First-principles data

[r2SCAN meta-GGA] Bi2Mg4O9 (P-3c1), (10-10) surface, ending in O over Mg2O, O, O and Bi2O: surface energy = 1.36 J/m²
[r²SCAN+rVV10] (011) C2H8Br3CuNO surface (P-1), top layer 2 H, then 2 H and C: surface energy = 0.16 J/m²
[r2SCAN meta-GGA] (001) AgRu2(P2O7)2 surface (P-1), top layer a half layer of AgRu, then O: surface energy = 1.27 J/m²
[r2SCAN meta-GGA] (010) Ca3In2P4 surface (Pnnm), top layer Ca, then P: surface energy = 0.84 J/m²
[r2SCAN meta-GGA] (101) YRhIr surface (Imma), top layer a half layer of Ir, then Y: surface energy = 2.11 J/m²
[r2SCAN meta-GGA] (20-1) La3ONSe2 surface (C2/m), top layer O, then La: surface energy = 0.47 J/m²
[r2SCAN meta-GGA] (101) Zr8Si surface (I4/mmm), top layer a half layer of Zr2Si, then 3 Zr: surface energy = 1.80 J/m²
[r²SCAN+U] (100) Fe(SeO3)F surface (P2_1/c), top layer O, then FeO: surface energy = 0.76 J/m²